Computed values

Q: What does r²SCAN give for NbCoSi [F$\bar{4}$3m]?
A: The hole mass (harmonic mean over directions) is 0.552 m_e, the shear modulus (Hill average) is 118.0 GPa, the Young's modulus (Hill average) is 297.3 GPa, the elastic constant C11 is 366.4 GPa, the elastic constant C12 is 127.1 GPa and the elastic constant C44 is 116.8 GPa.